DFT results

r2SCAN+rVV10 gives ordered GeSb2Se0.5Te3.5 (Cm) a cell volume per atom of 30.5 Å3/atom.
PET-OMat-S (machine-learned potential) gives Co3Pd (Imm2) (-1.2% biaxial strain in the (010) plane) a cell volume per atom of 11.9 Å3/atom.
MACE-MPA-0+D3(BJ) (machine-learned potential) predicts that GaAlN2 (Cm) has a cell volume per atom of 10.9 Å3/atom.
PET-OMat-S (machine-learned potential) predicts that Fe3Au (Pm-3m) has a cell volume per atom of 13.4 Å3/atom.
PBE predicts that ordered WGe0.5Si1.5 (Imma) (P = 3 GPa) has a cell volume per atom of 13.9 Å3/atom.
PBE+U gives Gd3Al2Sb3P6 (I-43m) a cell volume per atom of 26.5 Å3/atom.
MACE-MPA-0 (machine-learned potential) predicts that HfGe2Si3N8 (C2) (under biaxial strain of -1% in the (001) plane) has a cell volume per atom of 11.0 Å3/atom.
PET-MAD-S 1.6 (machine-learned potential) gives ordered Cd0.75Zn0.25S (P-43m) (P = 4.5 GPa) a cell volume per atom of 22.3 Å3/atom.
PET-OMat-S+D3(BJ) (machine-learned potential) gives AlB2N2P (P-6m2) (at 2 GPa) a cell volume per atom of 12.3 Å3/atom.
GFN1-xTB (tight binding) gives ordered Sn0.125Si0.375Ge0.5 (Amm2) (P = 4 GPa) a cell volume per atom of 23.0 Å3/atom.
PBEsol gives GeSi5 (I-4m2) (P = 1 GPa) a cell volume per atom of 20.2 Å3/atom.
PET-OMat-S (machine-learned potential) predicts that VW2N3 (R32) (under biaxial strain of -1.2% in the (0001) plane) has a cell volume per atom of 9.7 Å3/atom.